DFT results

[harmonic transition-state theory on optB88-vdW//rev-vdW-DF2] conversion of surface-bound RuCl4 and AlH2 into surface-bound AlH2Cl and RuCl3 on Ru(0001) (remark: the same calculation in rev-vdW-DF2 missed its lab check on barriers; further bonds break past the saddle): log10 of the forward rate constant in s⁻¹ (200 °C, per site at unit coverages) = 9.0, log10 of the forward rate constant in s⁻¹ (300 °C, per site at unit coverages) = 9.7, log10 of the forward rate constant in s⁻¹ (400 °C, per site at unit coverages) = 10.3, log10 of the backward rate constant in s⁻¹ (300 °C, per site at unit coverages) = 5.1
[harmonic transition-state theory on RPBE//rev-vdW-DF2] loss of a C atom from CCHCHCC* to the Al/Rh-terminated RhAl(110) surface, leaving CHCHCC* + C* (remark: the barrier may be too low, as DFT didn't follow the whole path): log10 of the forward rate constant in s⁻¹ (200 °C) = -7.5, log10 of the forward rate constant in s⁻¹ (300 °C) = -3.9, log10 of the forward rate constant in s⁻¹ (400 °C) = -1.3, log10 of the backward rate constant in s⁻¹ (300 °C, per site at unit coverages) = 8.6
[harmonic transition-state theory on RPBE//rev-vdW-DF2] the reaction dmap* + N2H4* → Hdmap* + NH2NH* on Ni(111), Hdmap: 1-dimethylamino-2-propanol, dmap: 1-dimethylamino-2-propoxide (remark: the saddle is only one stage's, and another may be higher; DFT didn't follow the whole path): log10 of the forward rate constant in s⁻¹ (200 °C, per site at unit coverages) = 6.6, log10 of the forward rate constant in s⁻¹ (300 °C, per site at unit coverages) = 7.8, log10 of the forward rate constant in s⁻¹ (400 °C, per site at unit coverages) = 8.5, log10 of the backward rate constant in s⁻¹ (300 °C, per site at unit coverages) = 7.3
[harmonic transition-state theory on rev-vdW-DF2] the reaction AlCl2* → AlCl* + Cl* on Al/Ir-terminated IrAl(110) (remark: this method missed its lab check on barriers): log10 of the forward rate constant in s⁻¹ (200 °C) = 9.7, log10 of the forward rate constant in s⁻¹ (300 °C) = 10.2, log10 of the forward rate constant in s⁻¹ (400 °C) = 10.5, log10 of the backward rate constant in s⁻¹ (300 °C, per site at unit coverages) = 11.0
[harmonic transition-state theory on r2SCAN+rVV10//rev-vdW-DF2] *SiF3CH3 → *SiF2CH3 + *F over Ir(111) (remark: the same calculation in rev-vdW-DF2 missed its lab check on barriers): log10 of the forward rate constant in s⁻¹ (200 °C) = 1.2, log10 of the forward rate constant in s⁻¹ (300 °C) = 3.1, log10 of the forward rate constant in s⁻¹ (400 °C) = 4.4, log10 of the backward rate constant in s⁻¹ (300 °C, per site at unit coverages) = 8.8, log10 of the reaction probability per collision from the gas (300 °C) = -8.8
[harmonic transition-state theory on r2SCAN+rVV10//rev-vdW-DF2] *MoOCl4 → *MoCl4 + *O over Mo(321) (remark: the same calculation in rev-vdW-DF2 missed its lab check on barriers; it probably has a faster way to split; only an estimate, as no saddle converged; further bonds break past the saddle): log10 of the forward rate constant in s⁻¹ (200 °C) = 9.2, log10 of the forward rate constant in s⁻¹ (300 °C) = 9.8, log10 of the forward rate constant in s⁻¹ (400 °C) = 10.2, log10 of the backward rate constant in s⁻¹ (300 °C, per site at unit coverages) = 3.0, log10 of the reaction probability per collision from the gas (300 °C) = 0.0
[harmonic transition-state theory on optB88-vdW//rev-vdW-DF2] reaction Ti(cyclo[CCHCHCHCHCH])(C6H6)* → Ti(C6H6)* + cyclo[CCHCHCHCHCH]* on Si-terminated C54-TiSi2(111) (remark: the same calculation in rev-vdW-DF2 missed its lab check on barriers; the saddle has no imaginary mode on a rigid slab): log10 of the forward rate constant in s⁻¹ (200 °C) = 9.5, log10 of the forward rate constant in s⁻¹ (300 °C) = 10.0, log10 of the forward rate constant in s⁻¹ (400 °C) = 10.4, log10 of the backward rate constant in s⁻¹ (300 °C, per site at unit coverages) = 1.6
[harmonic transition-state theory on RPBE//rev-vdW-DF2] the reaction Rh(cyclo[CH2CH2CHCHCH2CHCHCH])(acac)* → Rh(acac)* + cyclo[CH2CH2CHCHCH2CHCHCH]* on Rh(211), acac: acetylacetonate: log10 of the forward rate constant in s⁻¹ (200 °C) = 7.9, log10 of the forward rate constant in s⁻¹ (300 °C) = 8.8, log10 of the forward rate constant in s⁻¹ (400 °C) = 9.3, log10 of the backward rate constant in s⁻¹ (300 °C, per site at unit coverages) = 7.3
[harmonic transition-state theory on r2SCAN+rVV10//rev-vdW-DF2] reaction Ta(N(CH3)2)2(NH2)* → Ta(N(CH3)2)2(NH)* + H* on N-terminated ε-TaN(10-11) (remark: the same calculation in rev-vdW-DF2 missed its lab check on barriers): log10 of the forward rate constant in s⁻¹ (200 °C) = 5.8, log10 of the forward rate constant in s⁻¹ (300 °C) = 7.0, log10 of the forward rate constant in s⁻¹ (400 °C) = 7.9, log10 of the backward rate constant in s⁻¹ (300 °C, per site at unit coverages) = -9.7
[harmonic transition-state theory on RPBE//rev-vdW-DF2] the reaction SiH3Cl* → SiH3* + Cl* on Si-terminated tetragonal WSi2(112) (remark: the reactant is unbound in this method, so this means little): log10 of the forward rate constant in s⁻¹ (200 °C) = 6.7, log10 of the forward rate constant in s⁻¹ (300 °C) = 7.5, log10 of the forward rate constant in s⁻¹ (400 °C) = 8.0
[harmonic transition-state theory on rev-vdW-DF2] Mo(NH2)F6* dissociation to Mo(NH2)F5* and F* on the Mo/N termination of β-Mo2N(001) (remark: this method missed its lab check on barriers; the program warned about an electronic state): log10 of the forward rate constant in s⁻¹ (200 °C) = 12.2, log10 of the forward rate constant in s⁻¹ (300 °C) = 12.4, log10 of the forward rate constant in s⁻¹ (400 °C) = 12.6, log10 of the backward rate constant in s⁻¹ (300 °C, per site at unit coverages) = 3.0
[harmonic transition-state theory on optB88-vdW//rev-vdW-DF2] elementary step AlClF2* → AlF2* + Cl* at the Al/Co-terminated (110) surface of CoAl (remark: the same calculation in rev-vdW-DF2 missed its lab check on barriers): log10 of the forward rate constant in s⁻¹ (200 °C) = 11.7, log10 of the forward rate constant in s⁻¹ (300 °C) = 11.9, log10 of the forward rate constant in s⁻¹ (400 °C) = 12.0, log10 of the backward rate constant in s⁻¹ (300 °C, per site at unit coverages) = 10.2, log10 of the reaction probability per collision from the gas (300 °C) = 0.0
[harmonic transition-state theory on RPBE//rev-vdW-DF2] reaction N2H4* + I* → NH2NH* + HI* on the N/Ti-terminated TiN(100) surface (remark: a lower minimum lies just before the saddle): log10 of the forward rate constant in s⁻¹ (200 °C, per site at unit coverages) = -1.6, log10 of the forward rate constant in s⁻¹ (300 °C, per site at unit coverages) = 1.1, log10 of the forward rate constant in s⁻¹ (400 °C, per site at unit coverages) = 3.0
[harmonic transition-state theory on r2SCAN+rVV10//rev-vdW-DF2] H atom transfer from adsorbed CH3C(CH2)N to the Si-terminated TaSi2(10-12) surface, leaving CH2C(CH2)N* (remark: the same calculation in rev-vdW-DF2 missed its lab check on barriers; the surface itself rearranges): log10 of the forward rate constant in s⁻¹ (200 °C) = -1.3, log10 of the forward rate constant in s⁻¹ (300 °C) = 1.1, log10 of the forward rate constant in s⁻¹ (400 °C) = 2.8, log10 of the backward rate constant in s⁻¹ (300 °C, per site at unit coverages) = 3.3
[harmonic transition-state theory on r2SCAN+rVV10//rev-vdW-DF2] loss of one I atom from adsorbed SiBrI2 to the surface, forming SiBrI* and I*, on Si-terminated MoSi2(112) in the tetragonal phase (remark: the same calculation in rev-vdW-DF2 missed its lab check on barriers; the surface itself rearranges): log10 of the forward rate constant in s⁻¹ (200 °C) = 8.1, log10 of the forward rate constant in s⁻¹ (300 °C) = 8.9, log10 of the forward rate constant in s⁻¹ (400 °C) = 9.4, log10 of the backward rate constant in s⁻¹ (300 °C, per site at unit coverages) = 4.3
[harmonic transition-state theory on r2SCAN+rVV10//rev-vdW-DF2] the reaction Si3H8* → SiH3SiHSiH3* + H* on Ni-terminated δ-Ni2Si(100) (axes b < a < c) (remark: the same calculation in rev-vdW-DF2 missed its lab check on barriers; an adsorbate has partly split; the barrier may be too low, as DFT didn't follow the whole path; it probably has a faster way to split): log10 of the forward rate constant in s⁻¹ (200 °C) = 8.5, log10 of the forward rate constant in s⁻¹ (300 °C) = 9.4, log10 of the forward rate constant in s⁻¹ (400 °C) = 10.1
[harmonic transition-state theory on r2SCAN+rVV10//rev-vdW-DF2] the reaction cyclo[CCCHCHCH]* → CCHCHCHC* on Si-terminated ZrSi2(021) (axes c < a < b) (remark: the same calculation in rev-vdW-DF2 missed its lab check on barriers; the saddle has no imaginary mode on a rigid slab): log10 of the forward rate constant in s⁻¹ (200 °C) = 0.3, log10 of the forward rate constant in s⁻¹ (300 °C) = 2.5, log10 of the forward rate constant in s⁻¹ (400 °C) = 4.1, log10 of the backward rate constant in s⁻¹ (300 °C) = 9.0
[harmonic transition-state theory on optB88-vdW//rev-vdW-DF2] the reaction Hacac* → acac* + H* on Al-terminated RuAl(100), Hacac: acetylacetone (enol), acac: acetylacetonate (remark: the same calculation in rev-vdW-DF2 missed its lab check on barriers): log10 of the forward rate constant in s⁻¹ (200 °C) = 1.7, log10 of the forward rate constant in s⁻¹ (300 °C) = 3.7, log10 of the forward rate constant in s⁻¹ (400 °C) = 5.1, log10 of the backward rate constant in s⁻¹ (300 °C, per site at unit coverages) = 0.4, log10 of the reaction probability per collision from the gas (300 °C) = 0.0
[harmonic transition-state theory on r2SCAN+rVV10//rev-vdW-DF2] loss of a C atom from CCCCC* to the Al/Ni-terminated NiAl(110) surface, leaving CCCC* + C* (remark: the same calculation in rev-vdW-DF2 missed its lab check on barriers): log10 of the forward rate constant in s⁻¹ (200 °C) = -3.5, log10 of the forward rate constant in s⁻¹ (300 °C) = -0.7, log10 of the forward rate constant in s⁻¹ (400 °C) = 1.3, log10 of the backward rate constant in s⁻¹ (300 °C, per site at unit coverages) = 2.6